formula; symmetry; method; ΔHf [eV atom⁻¹]
CdZnSSe; R3m; DFT-PBE; -0.65